First-principles data

- Ti-Pd-Zn compound TiPd2Zn (P4/mmm), (110) facet, 6.8 Å thick film: PBEsol density of states within about 0.2 eV of the Fermi energy 0.828 states/eV per atom
- Sc2SeTe2 (R-3m): optB88-vdW (remark: doubtful: it includes the strain energy of another functional's geometry) heat of formation -1.44 eV/atom
- ordered PbSe0.5Te0.5 (R-3m): LDA heat of formation -0.44 eV/atom
- TiNbSi2 (titanium niobium silicide) (Immm), (100) facet, 3.6 Å thick film: PBE vacuum work function 3.61 eV
- Co9S8 (I4/mmm), Ga substituting for Co (6-fold site), 1 in 18: r²SCAN lattice parameter along the a axis 6.964 Å, c 9.848 Å, average of the 6 shortest interatomic distances from the doping site 2.474 Å, change in average atomic volume 4.077 %
- Nb2WCN2 (Amm2): AM05 density of states within about 0.4 eV of the Fermi energy 0.176 states/eV per atom
- ordered Hf0.6Zr0.4STe (P3m1), point defect Sc_Zr (site 1 of 2), doped with 25% scandium: PBE+D3(BJ) density of states within about 0.4 eV of the Fermi energy 0.271 states/eV per atom
- ZrNi4As2 (zirconium nickel arsenide) (P42/mnm), (001) facet, 9.3 Å thick film: PBEsol vacuum work function 4.57 eV
- W2MoSi6 (C222), (001) surface, 6.6 Å film: PBE surface energy σ 2.06 J/m2
- Co-Pt-Ni compound CoPt2Ni (Pmmm), point defect Al_Ni, doped with 12.5% aluminum: PBEsol lattice parameter along the a axis 2.679 Å, lattice constant b 3.606 Å, c 5.360 Å, average of the 12 shortest interatomic distances from the doping site 2.655 Å, change in average atomic volume 0.573 %
- Al-Ru compound Al2Ru (Fm-3m), (110) facet, 8.2 Å thick film: PBEsol vacuum work function 4.44 eV
- Ti3Nb3Al2C4 (P-3m1), In substituting for Al, 16.7% In: optB88-vdW density of states within about 0.4 eV of the Fermi energy 0.315 states/eV per atom
- SnO2 (tin oxide) (I4/m), point defect v_Sn^{0}, 36 atoms/cell: PBEsol total spin moment ms of the cell 3.999 Bohr magnetons, maximum local spin moment 0.553 Bohr magnetons
- Co-Ag compound CoAg (P-6m2), (11-20) facet, 5.3 Å thick film: PBEsol average nearest-neighbor distance 2.405 Å, vertical distance between the film's topmost and bottommost nuclei 4.282 Å, minimum distance between any two atoms 2.194 Å
- ordered GaSe0.5S0.5 (R3m), free-standing 2D crystal, 1-layer slab: HSE06@PBE (remark: doubtful) conduction band minimum below the vacuum level 3.35 eV
- Hf4Al2CN (P-3m1): PBEsol lattice parameter along the a axis 3.207 Å, c 14.20 Å
- Al2TeS, sheet: r²SCAN lattice parameter along the a axis 3.836 Å, average nearest-neighbor distance 2.494 Å, thickness t measured between outermost atomic centres 4.870 Å, mean interatomic distance between sulfur and its 3 nearest neighbouring atoms 2.396 Å
- Mn2SbPSe6 (R3), free-standing 2D crystal, 2 ML: r²SCAN+rVV10 net magnetization 0.80 μB/atom
- ordered In0.25Ga0.25Al0.5N (P-42m), point defect N_Al^{0}, 32-site supercell, all Δμ = 0 relative to the elemental phases: PET-OMat-S+D3(BJ) (machine-learned potential) E_form 8.64 eV
- Ge2Sb2Te5 (Cm), (010) facet, 12.2 Å thick film: r²SCAN+rVV10 conduction band minimum below the vacuum level 4.12 eV
- K (Im-3m), (110) surface, 11.2 Å film: r²SCAN vacuum work function 2.42 eV [lab value: work function 2.39 eV (single crystal, (110) face)]
- ordered Ge1.5Si1.5N4 (Imm2), point defect v_Si^{0} (4-fold site), 28-site supercell, all Δμ = 0 relative to the elemental phases: LDA (remark: doubtful: it includes the strain energy of another functional's geometry) E_form 9.13 eV
- ordered ZnS0.5Se0.5 (P-4m2), point defect v_S^{0}, 32-site supercell, all Δμ = 0 relative to the elemental phases: PBE E_form 3.47 eV
- gamma-HMnO2 (P21/c), Cl substituting for O (3-fold site), 1 in 16: r²SCAN+rVV10 (remark: doubtful: it includes the strain energy of another functional's geometry) substitutional energy 2.88 eV